Computed values

[GGA-PBEsol] ReV8 (I4/mmm, No. 139): frequency of the lowest Γ-point optical mode (negative values denote imaginary frequencies) = 135.7 1/cm
[PBEsol+D3] SnPTe3 (R-3) (remark: doubtful: it includes the strain energy of another functional's geometry): ΔHf = 0.10 eV atom⁻¹
[r²SCAN] ordered Hg0.2Zn0.8Te (R3m, No. 160), -1% [0001] uniaxial strain: conduction-band effective mass = 0.08 m_0
[MACE-MPA-0 (machine-learned potential)] LuO6SbSr2 (C2/m, No. 12): ΔHf = -2.89 eV atom⁻¹
[r²SCAN] AlCoPtTi (Pmma, No. 51), +0.75% [010] uniaxial strain: lattice parameter a = 5.463 Å, lattice parameter b = 3.707 Å, unit-cell parameter c = 5.439 Å, density = 9.917 g/cm^3, mean NN distance = 2.557 Å, smallest first-neighbour distance of platinum = 2.579 Å
[GGA-PBEsol] Ta8Ni3Pt (P422): average volume per atom = 15.7 A^3/atom
[mBEEF] gadolinium ditelluride (GdTe2) (P4/nmm, No. 129), [001] axis strained by +2%, remaining dimensions unchanged: magnetic moment per atom = 2.33 μB/atom
[PET-OMat-S (machine-learned potential)] Ba5Mn5O13 (P4/m, No. 83): average volume per atom = 14.4 A^3/atom